Computed values

bare NiSi(010), in the setting Pnma, whose b is the shortest axis, surface Ni atom (bonded to 5 Si, and to Al of the adsorbate; 0.1 Å below the adsorbate-free surface's top heavy atom) beside reacted AlMe2Cl (split into CH3AlCl (on Ni and Si) and CH3 (on Si)), coverage 0.89 per nm² by r2SCAN on r2SCAN+rVV10 geometries (remark: the thin slab distorts; the surface is metastable, as it has a lower form; other products may be lower) -> Bader charge of Ni (ground state) -0.70 e, Bader charge of Ni (with the core hole, counting its charge) -0.30 e
tetragonal Ta4N3 (space group I4/mmm), Ni diffusion via vacancies, ordered compound, not a random alloy, X_Ta–V_Ta pair (X = migrating atom) by DFT-r2SCAN -> Bader charge of Ni (at the transition state) -0.08 e, magnetic moment of Ni (at the transition state) 0.0 μB, relaxation volume (at the transition state) -3.1 Å³, shortest Ni-N distance (at the transition state) 2.25 Å, shortest Ni-Ta distance (at the transition state) 2.51 Å
bare NiAl(110), surface Ni atom (bonded to H, 6 Al and 4 Ni; 0.1 Å below the adsorbate-free surface's top heavy atom; one of 2 alike) beside adsorbed atomic H, coverage 1.08 per nm² by r2SCAN on r2SCAN+rVV10 geometries -> Bader charge of Ni (ground state) -1.42 e, Bader charge of Ni (with the core hole, counting its charge) -0.66 e
nickel interstitial in hydrogenated SiCN glass, 39 at.% hydrogen, defect charge 0, ensemble average over cells by DFT-r2SCAN (remark: the glass is a bond-switching model) -> Bader charge of Ni (at the start of migration) -0.09 e, net spin moment (at the start of migration) 0 μB, distance from Ni to its nearest atom (at the start of migration) 1.68 Å, strain energy of the glass (at the start of migration) 2.06 eV
Mo2C (space group Pbcn), Ni migration by the vacancy mechanism, on Mo's site, paired with a vacancy of Mo, axes a < c < b by DFT-r2SCAN -> Bader charge of Ni (in the lowest state) 0.27 e, magnetic moment of Ni (in the lowest state) 0.0 μB, relaxation volume (in the lowest state) -7.9 Å³, shortest Ni-C distance (in the lowest state) 1.98 Å